{"compound": "ScCoNiP2", "space_group": "I-4m2", "method": "r²SCAN", "n(P 3p) per atom summed over filled states": 3.8, "occupied P 3p band center relative to the Fermi level [eV]": -5.93}
{"compound": "Cs3AuPb4", "space_group": "Pmmn", "method": "r²SCAN", "n(Cs 5p) per atom summed over filled states": 6.0, "centroid of the occupied Cs 5p PDOS (E_VBM = 0) [eV]": -9.85, "n(Au 5d) per atom summed over filled states": 9.7, "centroid of the occupied Au 5d PDOS (E_VBM = 0) [eV]": -3.78, "n(Pb 6s) per atom summed over filled states": 1.7, "centroid of the occupied Pb 6s PDOS (E_VBM = 0) [eV]": -7.81}
{"compound": "BaAl2As2", "space_group": "P21/c", "method": "r2SCAN+rVV10", "n(Ba 5p) per atom summed over filled states": 6.0, "centroid of the occupied Ba 5p PDOS (E_VBM = 0) [eV]": -13.61, "n(Al 3p) per atom summed over filled states": 1.9, "n(As 4s) per atom summed over filled states": 1.6, "centroid of the occupied As 4s PDOS (E_VBM = 0) [eV]": -10.43, "n(As 4p) per atom summed over filled states": 4.2}
{"compound": "Mn2TaGa", "space_group": "P4/mmm", "method": "r²SCAN", "n(Mn 3d) per atom summed over filled states": 5.7, "occupied Mn 3d band center relative to the Fermi level [eV]": -2.84, "n(Ta 5d) per atom summed over filled states": 4.1, "occupied Ta 5d band center relative to the Fermi level [eV]": -2.69, "n(Ga 4s) per atom summed over filled states": 1.2, "occupied Ga 4s band center relative to the Fermi level [eV]": -7.45}
{"compound": "KCuMnCl6", "space_group": "C2", "method": "r2SCAN+U+rVV10", "n(Cl 3p) per atom summed over filled states": 5.5, "centroid of the occupied Cl 3p PDOS (E_VBM = 0) [eV]": -1.93}
{"compound": "Y12Co5Sn", "space_group": "Immm", "method": "r²SCAN", "n(Y 4d) per atom summed over filled states": 2.1, "occupied Y 4d band center relative to the Fermi level [eV]": -1.47, "n(Co 3d) per atom summed over filled states": 7.9, "occupied Co 3d band center relative to the Fermi level [eV]": -1.85, "n(Sn 5s) per atom summed over filled states": 1.4, "occupied Sn 5s band center relative to the Fermi level [eV]": -7.51}
{"compound": "LaPd3Ga2", "space_group": "P6/mmm", "method": "r²SCAN", "n(Ga 4s) per atom summed over filled states": 1.1, "occupied Ga 4s band center relative to the Fermi level [eV]": -7.14, "n(Ga 4p) per atom summed over filled states": 2.1, "occupied Ga 4p band center relative to the Fermi level [eV]": -3.42}
{"compound": "C16H14BrNO2", "space_group": "P2_1", "method": "r2SCAN+rVV10", "n(C 2p) per atom summed over filled states": 2.8, "centroid of the occupied C 2p PDOS (E_VBM = 0) [eV]": -4.48, "n(H 1s) per atom summed over filled states": 0.7, "centroid of the occupied H 1s PDOS (E_VBM = 0) [eV]": -5.09, "n(O 2p) per atom summed over filled states": 4.5, "centroid of the occupied O 2p PDOS (E_VBM = 0) [eV]": -4.09}
{"compound": "MgRh2Bi2", "space_group": "Pmmn", "method": "r²SCAN", "n(Rh 4d) per atom summed over filled states": 8.6, "occupied Rh 4d band center relative to the Fermi level [eV]": -2.43, "n(Bi 6s) per atom summed over filled states": 1.8, "occupied Bi 6s band center relative to the Fermi level [eV]": -11.52, "n(Bi 6p) per atom summed over filled states": 3.3, "occupied Bi 6p band center relative to the Fermi level [eV]": -3.87}
{"compound": "SrMgSn", "space_group": "Pnma", "method": "r²SCAN", "n(Sn 5s) per atom summed over filled states": 1.7, "occupied Sn 5s band center relative to the Fermi level [eV]": -7.51, "n(Sn 5p) per atom summed over filled states": 4.5, "occupied Sn 5p band center relative to the Fermi level [eV]": -2.03}
{"compound": "Mg5Te4S", "space_group": "P3m1", "method": "r2SCAN+rVV10", "n(Te 5s) per atom summed over filled states": 1.9, "centroid of the occupied Te 5s PDOS (E_VBM = 0) [eV]": -10.23, "n(Te 5p) per atom summed over filled states": 5.4, "centroid of the occupied Te 5p PDOS (E_VBM = 0) [eV]": -1.72, "n(S 3p) per atom summed over filled states": 5.4, "centroid of the occupied S 3p PDOS (E_VBM = 0) [eV]": -2.55}
{"compound": "C16H16N2O2S", "space_group": "P-1", "method": "r2SCAN+rVV10", "n(N 2p) per atom summed over filled states": 3.6, "centroid of the occupied N 2p PDOS (E_VBM = 0) [eV]": -6.47, "n(S 3p) per atom summed over filled states": 4.4, "centroid of the occupied S 3p PDOS (E_VBM = 0) [eV]": -1.48}
{"compound": "BaAg2InGe", "space_group": "Imm2", "method": "r²SCAN", "n(Ba 5p) per atom summed over filled states": 6.0, "occupied Ba 5p band center relative to the Fermi level [eV]": -13.84, "n(Ag 4d) per atom summed over filled states": 9.8, "occupied Ag 4d band center relative to the Fermi level [eV]": -4.99, "n(In 5s) per atom summed over filled states": 1.4, "occupied In 5s band center relative to the Fermi level [eV]": -5.45}
{"compound": "Zr2FeH5", "space_group": "P4/ncc", "method": "r²SCAN", "n(Zr 4d) per atom summed over filled states": 3.2, "occupied Zr 4d band center relative to the Fermi level [eV]": -3.20, "n(Fe 3d) per atom summed over filled states": 6.9, "occupied Fe 3d band center relative to the Fermi level [eV]": -2.02, "n(H 1s) per atom summed over filled states": 1.1, "occupied H 1s band center relative to the Fermi level [eV]": -6.48}
{"compound": "Sr2Au3Ga6", "space_group": "P-62m", "method": "r²SCAN", "n(Au 5d) per atom summed over filled states": 9.6, "occupied Au 5d band center relative to the Fermi level [eV]": -5.15, "n(Ga 4s) per atom summed over filled states": 1.3, "occupied Ga 4s band center relative to the Fermi level [eV]": -6.12, "n(Ga 4p) per atom summed over filled states": 2.3, "occupied Ga 4p band center relative to the Fermi level [eV]": -3.14}
{"compound": "Ca3TeO4Br2", "space_group": "Amm2", "method": "r²SCAN", "n(Te 5s) per atom summed over filled states": 1.3, "centroid of the occupied Te 5s PDOS (E_VBM = 0) [eV]": -7.97, "n(Te 5p) per atom summed over filled states": 1.9, "centroid of the occupied Te 5p PDOS (E_VBM = 0) [eV]": -3.89, "n(Br 4p) per atom summed over filled states": 5.7, "centroid of the occupied Br 4p PDOS (E_VBM = 0) [eV]": -1.83}
{"compound": "SrAu2ZnIn", "space_group": "I-4m2", "method": "r²SCAN", "n(In 5p) per atom summed over filled states": 2.7, "occupied In 5p band center relative to the Fermi level [eV]": -3.15}
{"compound": "Sc6Cu2In", "space_group": "Immm", "method": "r²SCAN", "n(Sc 3d) per atom summed over filled states": 1.8, "occupied Sc 3d band center relative to the Fermi level [eV]": -1.27, "n(Cu 3d) per atom summed over filled states": 9.6, "occupied Cu 3d band center relative to the Fermi level [eV]": -3.66, "n(In 5s) per atom summed over filled states": 1.3, "occupied In 5s band center relative to the Fermi level [eV]": -5.98}
{"compound": "K5BaI6", "space_group": "C2/m", "method": "r2SCAN+rVV10", "n(K 3p) per atom summed over filled states": 0.2, "n(Ba 5p) per atom summed over filled states": 5.9, "occupied Ba 5p band center relative to the Fermi level [eV]": -16.22, "n(I 5p) per atom summed over filled states": 5.7, "occupied I 5p band center relative to the Fermi level [eV]": -5.63}
{"compound": "Sc8RhIn3", "space_group": "P6_3mc", "method": "r²SCAN", "n(In 5p) per atom summed over filled states": 2.9, "occupied In 5p band center relative to the Fermi level [eV]": -1.93}
{"compound": "La3Ir2Al4", "space_group": "C2/m", "method": "r²SCAN", "n(La 5d) per atom summed over filled states": 2.2, "occupied La 5d band center relative to the Fermi level [eV]": -2.19, "n(La 4f) per atom summed over filled states": 0.2, "occupied La 4f band center relative to the Fermi level [eV]": -1.67, "n(Ir 5d) per atom summed over filled states": 8.1, "occupied Ir 5d band center relative to the Fermi level [eV]": -2.90}
{"compound": "MnBr2·4H2O", "space_group": "P21/c", "method": "r2SCAN+U+rVV10", "n(Br 4p) per atom summed over filled states": 5.6, "centroid of the occupied Br 4p PDOS (E_VBM = 0) [eV]": -1.43}
{"compound": "TiSbTe4", "space_group": "C2/m", "method": "r2SCAN+rVV10", "n(Ti 3d) per atom summed over filled states": 2.7, "occupied Ti 3d band center relative to the Fermi level [eV]": -1.98, "n(Sb 5s) per atom summed over filled states": 1.8, "occupied Sb 5s band center relative to the Fermi level [eV]": -9.16, "n(Sb 5p) per atom summed over filled states": 2.8, "n(Te 5s) per atom summed over filled states": 1.9}
{"compound": "Mo6RuGa", "space_group": "Pm-3", "method": "r²SCAN", "n(Mo 4d) per atom summed over filled states": 5.2, "occupied Mo 4d band center relative to the Fermi level [eV]": -2.73, "n(Ru 4d) per atom summed over filled states": 7.1, "occupied Ru 4d band center relative to the Fermi level [eV]": -3.03, "n(Ga 4s) per atom summed over filled states": 1.0, "occupied Ga 4s band center relative to the Fermi level [eV]": -7.75}